First-principles data

When trigonal Ba3SrFe2S9 [#156] is calculated with TM (remark: not the ground state), the DOS within ~0.4 eV of EF is 0.741 states/eV per atom and the largest atomic spin magnetic moment is 2.105 μ_B. We ran r2SCAN+rVV10 on cubic Ba2MnNbO6 [#225] (ferromagnetic (111) planes stacked antiferromagnetically) and found that its DOS within ~0.4 eV of EF is 0.270 states/eV per atom and its largest atomic spin magnetic moment is 3.714 μ_B. We ran r2SCAN+SOC on Y8AsP3Sb4 [I4/mmm] and found that its DOS within ~0.4 eV of EF is 0.101 states/eV per atom. We ran r²SCAN on trigonal TaTi2Si3C6 [#156] and found that its DOS within ~0.4 eV of EF is 0.239 states/eV per atom. When monoclinic TaNb2Co2Al7 [#8] is calculated with PBEsol (remark: doubtful: the average over energy may be far from the value at the Fermi level itself, and can even change the other way), the DOS within ~0.4 eV of EF is 0.667 states/eV per atom. We ran r²SCAN on monoclinic Zr3Hf5Si8 [#6] and found that its DOS within ~0.4 eV of EF is 0.265 states/eV per atom. We ran r²SCAN on rhombohedral Y3Ni3Cd2N2 [#166] (constrained to the Y3Ni3Zn2N2 lattice) and found that its DOS within ~0.4 eV of EF is 0.410 states/eV per atom. We ran HSE06 on cubic Y4Ir7Pb6 [#229] (+1% strain along [001], no Poisson relaxation) and found that its DOS within ~0.4 eV of EF is 0.299 states/eV per atom, its E(ε) − E(0) is 1.614 meV per atom and its uniaxial stress (tension positive) is 2.470 GPa. When trigonal Pt5SSe8Te [#156] is calculated with HSE06+D3(BJ) (remark: doubtful), the DOS within ~0.4 eV of EF is 0.219 states/eV per atom. When Ag3AuIn8 [P422] is calculated with HSE12, the DOS within ~0.4 eV of EF is 0.301 states/eV per atom. When monoclinic HfZr2TiTe8 [#10] (under 2 GPa) is calculated with r2SCAN+D3(BJ), the DOS within ~0.4 eV of EF is 0.322 states/eV per atom. We ran r²SCAN on In6Se3S2 [R-3m] and found that its DOS within ~0.4 eV of EF is 0.194 states/eV per atom.